Calculated properties

With rVV10, we obtain for rhombohedral TaBSe (space group R-3m, No. 166) a bulk modulus of 77 GPa.
Calculations on cubic Au3Ge (space group Pm-3m, No. 221) with GGA-PBEsol yield a bulk modulus of 137 GPa.
Calculations on Cs2Na2Mg4As3P (space group I4mm) with GGA-PBEsol yield a bulk modulus of 22 GPa.
With LDA, we obtain for cubic ordered LaSb0.75As0.25 (space group Pm-3m, No. 221) a bulk modulus of 64 GPa.
Calculations on orthorhombic RuAsP (space group Pmn2_1, No. 31) with PET-OMat-S+D3(BJ) (machine-learned potential) yield a bulk modulus of 177 GPa.
Calculations on orthorhombic La2Ti4Co3Ir (space group Amm2, No. 38) with PET-OMat-S (machine-learned potential) yield a bulk modulus of 98 GPa.
Calculations on MgZn5Se2Te4 (space group P3m1) with GGA-PBEsol yield a bulk modulus of 51 GPa.
With MACE-MPA-0 (machine-learned potential), we obtain for tetragonal SmLa2O4Br (space group P4/mmm, No. 123) a bulk modulus of 55 GPa.
With GGA-PBEsol, we obtain for orthorhombic Mg2Cd2ZnS5 (space group Imm2, No. 44) a bulk modulus of 63 GPa.
Calculations on pyrite-type NiS2 (space group Pa-3) with r²SCAN yield a bulk modulus of 112 GPa. Experimentally, NiS2 (Pa-3) has a bulk modulus of 109 GPa (vaesite, linear P-V fit to 4 GPa, static compression).
With MACE-MPA-0+D3(BJ) (machine-learned potential), we obtain for tetragonal Cd2SiTe4 (space group I-42m, No. 121) a bulk modulus of 28 GPa.
Calculations on Lu2CS (space group P63/mmc) with GGA-PBEsol yield a bulk modulus of 119 GPa.